Simulation summary

formula & symmetry & case & measured & functional & remark & result \\
\hline
SnGePCl & - & atomically thin sheet, biaxial in-plane strain ε = +2.25% & - & LAK & - & valence band maximum below the vacuum level 5.72 eV \\
Hf5TaC4 & P-3m1 & - & - & GGA-PBEsol & doubtful: the k-mesh, or the interpolation on it, may be too coarse & electronic density of states near the Fermi level (within about 0.2 eV) 0.362 states/eV per atom \\
SiO2 (silica) & Ima2, orthorhombic & - & SiO2 (amorphous, fused quartz glass): density = 2.2 g/cm³ (293 K) & GGA-PBEsol & - & a 9.821 Å; lattice parameter b 8.645 Å; c-axis lattice parameter 5.148 Å; mass density 1.826 g/cc; average nearest-neighbor distance 1.615 Å; min. O–1NN distance 1.609 Å \\
MoTe4Br & - & atomically thin sheet, in-plane uniaxial ε = -1%, ⊥ shortest lattice translation & - & SevenNet-0 (machine-learned potential) & - & strain energy 0.140 meV per atom; σ_2D (uniaxial, tensile positive) -0.102 N/m \\